Simulation summary

Crystal	Space group	Case	Functional	Remark	Result
reaction C2H2* → 2 CH* on Al/Cu-terminated θ-CuAl2(101)	-	-	harmonic transition-state theory on RPBE//rev-vdW-DF2	the saddle has no imaginary mode on a rigid slab	log10 of the rate constant of the forward reaction in s⁻¹ at 200 °C -4.8; log10 of the rate constant of the forward reaction in s⁻¹ at 300 °C -1.7; log10 of the rate constant of the forward reaction in s⁻¹ at 400 °C 0.6; lg(k_rev/s⁻¹) at 300 °C, site-normalised, unit coverages 6.7; base-10 logarithm of the reactive sticking coefficient at 300 °C -6.4
Ga-Zn-O in the amorphous phase (Ga:Zn at. ratio 5:1)	-	O atom (neighbours Ga at 1.82 Å (which has 4 O), Zn at 1.90 Å (4 O), Zn at 1.92 Å (4 O); 2.69 Å from the defect) at an O vacancy holding two H (charge +1; as two H on metals; the missing O was bonded to 2 Ga and 1 Zn; nearest metals Ga at 1.8 Å, Ga at 2.2 Å, Zn at 2.3 Å, Ga at 2.9 Å and Ga at 3.2 Å)	HSE06 on r2SCAN geometries	a learned potential made the glass; the structure isn't a minimum in HSE06; this form is never the stable one in HSE06	isotropic ¹⁷O hyperfine constant a_iso -18.4 MHz; ¹⁷O hyperfine principal value (smallest in magnitude) -8.6 MHz; ¹⁷O hyperfine principal value (intermediate in magnitude) -8.7 MHz; oxygen-17 principal hyperfine parameter A of largest magnitude -37.8 MHz
amorphous In-Ga-Zn oxide (In:Ga:Zn = 1:3:6)	-	Zn atom (bonded to 3 O; 2.38 Å from the defect) at interstitial H (charge -1; as a hydroxyl; nearest metals Zn at 2.4 Å, Ga at 2.4 Å, Zn at 2.5 Å, Zn at 2.6 Å and Ga at 2.6 Å)	LAK on r2SCAN geometries	such values missed their lab check; a learned potential made the glass; metals trap two of the electrons, and in HSE06 such forms are almost never as stable as charge +1; includes a lasting rearrangement of the glass	QCC C_Q for Zn-67 16.9 MHz
SiH₂Cl/CoSi(100) adsorption system (Co/Si-terminated, 3.4 CO/nm² preadsorbed)	-	A = 1.17 nm²	rev-vdW-DF2	-	nearest surface Co distance from adsorbate Si 2.26 Å; shortest bond from adsorbate Si to surface Si 2.69 Å; nearest surface Co distance from adsorbate H 1.58 Å; nearest surface Co distance from adsorbate Cl 2.48 Å; maximum Si–H bond distance in the adsorbate 1.77 Å; r(Si–Cl) within the adsorbate 2.23 Å
freestanding (111)-oriented Hf₀.₅Zr₀.₅O₂ thin film 6 cation layers thick, cut from the ferroelectric orthorhombic Pca2_1 phase	-	polar axis c, Hf and Zr in alternate planes, with 1 × (OH⁻ added on the positive face and H⁺ added on the negative face), doped with 1 Sr for Hf and 1 O vacancy per 45 Å² cell, dopants in the outermost cation layer at the polarization's positive face	r2SCAN on r2SCAN+rVV10 geometries	not checked against measurements; includes a lasting rearrangement of the host	E_sol (from rock-salt SrO, releasing m-HfO₂) -1.771 eV per Sr
bare Pt(111)	-	ordered monolayer of the amine C4H11N (R-NH2 → RNH2*, R = butyl), 3.75 molecules per nm², 1 per cell	r2SCAN+rVV10 on rev-vdW-DF2 geometries	not checked against measurements	monolayer formation energy per molecule from the uncoated substrate and the vapor (negative values favorable) -1.54 eV; bare-substrate work function 5.85 eV
polar orthorhombic (Pca21) Hf0.5Zr0.5O2 with La on 6.25% of the cation sites and W on 3.12% of the cation sites	-	stress-free, one quasi-random Zr15Hf14La2WO64 cell, single domain, axis 1 the long one and 3 along the polarization as counted from fluorite	hybrid DFT (HSE06)	not checked against measurements	piezoelectric modulus d33 -2.5 pm/V; piezoelectric modulus d31 -14.8 pm/V; piezoelectric modulus d32 -1.8 pm/V; piezoelectric modulus d15 -8.9 pm/V; piezoelectric modulus d24 3.9 pm/V; piezoelectric strain coefficient d33,f of a laterally clamped film, along c -5.36 pm/V
In-Zn-O in the amorphous phase (In:Zn at. ratio 1:3)	-	O atom (bonded to 5 Zn; to 4 Zn without the defect; 2.47 Å from the defect) at an O vacancy holding one H (charge -1; as H on metal; the missing O was bonded to 1 In and 3 Zn; nearest metals Zn at 1.3 Å, In at 2.0 Å, Zn at 2.1 Å, Zn at 2.3 Å and Zn at 3.1 Å)	DFT (r2SCAN)	not checked against measurements; a learned potential made the glass; it may ionize in a larger cell; metals trap two of the electrons, and in HSE06 such forms are almost never as stable as charge +1; without the cell's charged background, about 0.2 eV higher per unit of positive charge; with the core hole its sign may differ	initial-state oxygen 1s core-electron binding energy minus its mean value in the film without defects -0.13 eV; defect-induced initial-state shift in the O 1s binding energy of the same atom 0.05 eV
rutile TiO₂ with 1 substitutional Zn_Ti and 1 interstitial Zn in 16 formula units	-	T = 0 K, single domain, strain fixed at the zero-stress geometry, most favorable configuration found, SG Cm, ideal rutile cell axes, a ≤ b	r2SCAN+rVV10 with PBEsol's Born charges and ε∞	this method missed its lab check; the rutile cell can't hold a distortion that may lower it; undoped rutile TiO2 comes out much too soft	smallest principal static dielectric constant εs,min 73.8; intermediate principal value of the static permittivity tensor 125; largest principal component of the total (electronic + ionic) static dielectric tensor 144
TaSi2	P6222	free-standing 1.09 nm thick (0001) film, 5 atomic layers	RPBE on rescaled r2SCAN geometries	this method missed its lab check on elements' work functions	Φ 4.09 eV
binding of C₁₀H₁₂N₂O₈⁴⁻ to [La(H₂O)₉]³⁺ in water to give [La(C₁₀H₁₂N₂O₈)(H₂O)₃]⁻ and 6 H₂O	-	ligand, in any protonation state: ethylenediaminetetraacetate	LC-ωPBE-D3(BJ)/SMD//B3LYP-D4 with no outer waters	the same calculation in ωB97M-V/SMD missed its lab check; the method's mean absolute error on like measurements is 10.4 log units	log10 of the complex formation constant at 25 °C 39.5
tetragonal PbTiO₃	-	potassium interstitial (Kᵢ), chemical potentials referenced to the elemental phases	r2SCAN with HSE06 band edges	a lower state may be missing; not checked against measurements	ΔHf (EF = E_VBM + Eg/2) 2.47 eV; energetically most favorable charge state, Fermi level halfway between VBM and CBM 1 e
rhodium (111) face carrying 25% of a monolayer of O	-	-	DFT-PBEsol	the added element's arrangement is assumed	work function Φ 5.7 eV
hexagonal HfB₂	P6/mmm	structure type AlB₂, shear plane (0001), shear direction [1-100], other σij = 0	DFT (r2SCAN)	-	strain normal to the shear plane at 21% shear strain 5.7 %
lone W adatom on the Mo-alloyed Ru(0001) surface, with Mo in 25% of top-layer sites	-	-	r2SCAN+rVV10	this method missed its lab check on metal adatoms; the added element's arrangement is assumed	E_ads (vs. isolated atom, negative = bound) -7.009 eV
unsupported (001) nanosheet comprising 6 cationic layers of antipolar Pbca-Hf₀.₅Zr₀.₅O₂	-	indexed on a 10.0 × 5.2 × 5.1 Å cell, Hf and Zr in alternate planes, bare, doped with 1 La for Hf and 1 interstitial H per 53 Å² cell, dopants in the second cation layer	one-shot HSE06 on r2SCAN+rVV10 orbitals and geometries	not checked against measurements; the k-mesh can miss a band edge	ionization energy (IE) on the side nearer the dopant atoms 7.80 eV; ionization energy (IE) on the side opposite the dopants 7.85 eV; χ (dopant-side surface) 2.67 eV; surface electron affinity on the side of the slab furthest from the dopant atoms 2.72 eV; computed band gap (counting any surface states) 5.1 eV
the sublimation Mg2(hmds)2(C4H9)2(s) → Mg2(hmds)2(C4H9)2(g) (C4H9 has SMILES [CH2-]CCC)	-	molecular crystal, space group C2/c, 2 formula units per primitive cell	r2SCAN-D4//rev-vdW-DF2	the same calculation in rev-vdW-DF2 missed its lab check on differences between like compounds	energy of sublimation in the static-lattice approximation 131.9 kJ mol⁻¹; sublimation enthalpy at 298 K, estimated as the static lattice energy magnitude minus 2RT 126.9 kJ mol⁻¹; van der Waals (D4) contribution to the static-lattice sublimation energy 97.0 kJ mol⁻¹
reaction MoO2(acac)2* → MoO2(CH3C(O)CC(CH3)O)(acac)* + H* on Mo(110) precovered with 5.7 CH3 per nm²	-	1.75 nm² cell, acac: acetylacetonate	r2SCAN+rVV10//rev-vdW-DF2	the same calculation in rev-vdW-DF2 missed its lab check on clean surfaces' barriers	activation barrier relative to the adsorbed reactant 0.65 eV; transition-state energy relative to the gas-phase reactant -3.69 eV; ΔΔE_TS (covered − clean, each vs. gas phase) 2.30 eV
Ga-Zn-O in the amorphous phase (Ga:Zn at. ratio 2:1)	-	O atom (bonded to 2 Ga and 1 Zn; 2.99 Å from the defect) at an O vacancy holding one H (charge +1; as H on metal; the missing O was bonded to 2 Ga and 1 Zn; nearest metals Ga at 1.7 Å, Zn at 3.0 Å, Ga at 3.0 Å, Ga at 3.2 Å and Ga at 3.5 Å)	DFT (r2SCAN)	such values missed their lab check; a learned potential made the glass; includes a lasting rearrangement of the glass	oxygen-17 quadrupolar coupling C_Q 5.92 MHz; quadrupolar asymmetry parameter ηQ 0.79
non-crystalline In–Ga–Zn oxide with [In]:[Ga]:[Zn] = 1:4:1	-	O atom (bonded to 2 Ga and 1 Zn; 3.08 Å from the defect) at an O vacancy (charge +2; the missing O was bonded to 1 In and 2 Ga; nearest metals Ga at 2.6 Å, In at 2.6 Å, Ga at 2.8 Å, Ga at 3.0 Å and Ga at 3.2 Å)	DFT (r2SCAN)	such values missed their lab check; a learned potential made the glass	oxygen-17 quadrupolar coupling C_Q 4.61 MHz; quadrupolar asymmetry parameter ηQ 0.41
the gas-phase ligand exchange TiH3F + BH3 → TiH4 + BH2F	-	-	collision-limit rate theory on CCSD(T)//ωB97X-D3(BJ)	not checked against measurements; no saddle was found, and the real rate may be far lower; the pair may be trapped as a complex	upper bound on log10 k_HPL at 100 °C (k in cm³/molecule/s) -23.2; upper bound on log10 k_HPL at 200 °C (k in cm³/molecule/s) -20.2; upper bound on log10 k_HPL at 300 °C (k in cm³/molecule/s) -18.2; upper bound on log10 k_HPL at 400 °C (k in cm³/molecule/s) -16.9
amorphous InGaZnO4	-	reaction Zn-O + CH3OH → Zn-OCH3 + H-O of one molecule with one Zn-O bond, at one 1.99 Å bond picked for a low product, with the attacked Zn bonded to 5 O, and the leaving O to 1 Ga, 2 Zn and 1 In at angles of 88°, 104° and 137° to the bond, before the molecule comes	r2SCAN+rVV10	a learned potential made the glass	Bader charge on the attacked Zn atom 1.31 e; QTAIM charge of the leaving O atom -1.28 e
MgAl2O4 spinel	Fd-3m	Cd on Al's site, in the growth that favours it most, with chemical potentials relative to the elements of -1.42 eV for Cd and -6.77 eV for Al	r2SCAN with HSE06 band edges + a polaron self-interaction correction	not converged with the cell's size; not checked against measurements	E_f(q = 0, EF = E_VBM) 2.35 eV
non-crystalline In–Ga–Zn oxide with [In]:[Ga]:[Zn] = 3:2:1	-	Ga atom (bonded to 4 O at 1.81 to 1.86 Å), defect-free, melt-quenched sample 7	DFT (r2SCAN)	such values missed their lab check; a learned potential made the glass; the sign means little, as η is near 1	gallium-71 quadrupolar coupling C_Q -9.0 MHz; quadrupolar asymmetry parameter ηQ 0.95
In-Ga-O in the amorphous phase (In:Ga at. ratio 1:1)	-	In atom (bonded to 4 O; to 5 O without the defect; 2.38 Å from the defect) at an O vacancy (charge +2; the missing O was bonded to 3 In and 1 Ga; nearest metals In at 2.4 Å, In at 2.4 Å, Ga at 2.5 Å, In at 2.6 Å and Ga at 3.1 Å)	HSE06 on r2SCAN geometries	such values missed their lab check, which had only other elements; a learned potential made the glass; includes a lasting rearrangement of the glass	¹¹⁵In C_Q 277 MHz
hydrolytic cleavage of the titanium–oxygen bond of the TiO₂ model compound Ti(OH)F₂-OTi(OH)₃ by H2O in an aqueous medium	-	hydrolytic cleavage in neat water with 3 additional explicit waters	PBE0-D3(BJ)/SMD//B3LYP-D4	this method missed its lab check; the metal has fewer neighbors than in many solids, so may react far more easily than its film; the metal may hold too few waters; ωB97M-V's barriers on metals are below measured ones; forms with a further bridge, which can be much lower, were left out	Δ‡G at 25 °C (greatest increase from the reactants or any preceding local minimum) 31.2 kJ mol⁻¹; log10 of the Eyring rate constant per bond (s⁻¹) in pure water at 25 °C 7.3
amorphous In-Ga-Zn oxide (In:Ga:Zn = 2:1:3)	-	O atom (neighbours Ga at 1.86 Å (which has 4 O), Zn at 1.89 Å (4 O), Zn at 2.02 Å (4 O); 3.76 Å from the defect) at an O vacancy holding one H (charge -1; as H on metal; the missing O was bonded to 2 In and 1 Ga; nearest metals Ga at 2.0 Å, In at 2.4 Å, In at 2.4 Å, Zn at 3.1 Å and Ga at 3.1 Å)	LAK ΔSCF on r2SCAN geometries	not checked against measurements; a learned potential made the glass; it may ionize in a larger cell; metals trap two of the electrons, and in HSE06 such forms are almost never as stable as charge +1; includes a lasting rearrangement of the glass; without the cell's charged background, about 0.2 eV higher per unit of positive charge	O 1s core-level shift (CLS) from the mean O binding energy in the pristine film -0.10 eV
cubic AlSb	F-43m	barium replacing aluminum (Ba_Al)	DD-RSH-CAM	unreliable, as a larger cell changes the relaxation energy greatly; this method missed its lab check on levels	lattice relaxation energy for electron capture by the 0 charge state 0.30 eV; mean phonon energy ħω for electron capture at q = 0 17 meV
zinc-blende GaP	-	vacancy on the gallium sublattice next to nitrogen replacing phosphorus (V_Ga–N_P), charge -1, spin 1, about C3v symmetry, nucleus: Ga with 4 P at 2.36 to 2.37 Å, 4.64 Å from the atom with the most spin, mean of 3 alike	hybrid DFT (HSE06)	the isotropic part lacks core polarization	isotropic hf interaction constant a of ⁶⁹Ga -4.81 MHz; Ga-69 dipolar hyperfine constant A_dip (A∥ = A_iso + 2A_dip) -0.13 MHz
rhombohedral LiNbO₃	R3c	gold replacing lithium (Au_Li)	r2SCAN with HSE06 band edges	spin-orbit coupling matters here, and is left out; less sure for a partly filled d or f shell; an unsure finite-size correction; the host's gap is unsure	transition level (4+/2+) above Ev 2.00 eV; transition level (4+/2+) below Ec 3.03 eV
Si–Si bond-breaking reaction of NH₄⁺/F⁻ with SiF₃-SiH₃, a cluster model for silicon, in water	-	reactants plus 3 explicit H2O, preformed etchant complex conc. 1 M, associative mechanism	PBE0-D3(BJ)/SMD//B3LYP-D4	this method missed its lab check; no saddle was found, so a constrained structure stands in for it	G_rel of the 1st TS (forming Si–F bond, 25 °C, zero at separated reactants) 31.3 kJ mol⁻¹
bare Ir(111) surface	-	ordered monolayer of the thiol C6H6S (R-SH → RS* + ½ H2, R = phenyl)	rev-vdW-DF2	this kind of calculation missed its lab check	optimal packing density among 3.93, 4.49 and 5.24 (lowest energy per molecule) 3.93 molecules/nm²